DFT results

| compound | system | functional | remark | E_seg relative to the most stable site in bulk Ir (negative if bound) [eV] |
|---|---|---|---|---|
| fcc Ir Σ27 (1 4̄ 1)/(1̄1 4̄ 5) asymmetric grain boundary (θ = 35.4°) with interstitial O | site at rank 3 of 123 in descending stability according to a machine-learned interatomic potential, solute atoms per area 1.06 nm⁻² | RPBE | not checked against measurements; the solute changed the boundary's structure | -2.11 |